DFT results

amorphous HfO2 with 6.7 OH per nm², trichloro(cyclopentadienyl)hafnium adsorbed on a full inhibitor layer of aniline (bound by aniline + OH* → C6H6N* + H2O; 4.2 per nm²), less one molecule per cell,, 1.19 nm² cell, gas at 10 Pa
functional: transition-state theory on rev-vdW-DF2//r²SCAN+rVV10
remark: not checked against measurements; one patch of a glass that a learned potential made; with estimated vibrations
lg θ_eq for molecular adsorption at 250 °C, with no reactions considered: -8.6

amorphous SiO2 surface bearing 4.1 OH groups per nm², reaction O-H* + RuCpEt(CO)2 → O-RuEt(CO)2* + CpH (RuCpEt(CO)2 = dicarbonyl(cyclopentadienyl)(ethyl)ruthenium) at a full inhibitor layer of bis(dimethylamino)dimethylsilane (bound by SiMe2(NMe2)2 + H* → SiC4H12N* + C2H7N; 2.1 per nm²), 1.45 nm² cell
functional: rev-vdW-DF2//r²SCAN+rVV10
remark: not checked against measurements; an unconfirmed saddle; one patch of a glass that a learned potential made; the slab has a lower form
ΔE_TS (vs. separated reactants): 1.78 eV
reaction barrier from the adsorbed state: 2.50 eV
inhibitor-induced shift in transition-state energy (inhibited minus uninhibited surface, each at its best site): 1.35 eV

TiN(111), with a full layer of O in the places of the next N, and H on one O in three, reaction O-[C6H11]* + Ru(EtCp)2 → O-Ru(EtCp)* + [C6H11]EtCp (Ru(EtCp)2 = bis(ethylcyclopentadienyl)ruthenium) at a full inhibitor layer of 3-hexyne (bound by hexyne + H* → C6H11*; 3.1 per nm²), less one molecule per cell,, 1.62 nm² cell, gas at 10 Pa
functional: transition-state theory on optB88-vdW//r²SCAN+rVV10
remark: not checked against measurements; a surface atom is drawn up, over an unknown barrier; from a constrained structure, not a true saddle; other bonds change too; with estimated vibrations
log k (base 10, k in s⁻¹) for the surface reaction from the adsorbed state at 250 °C: -36.0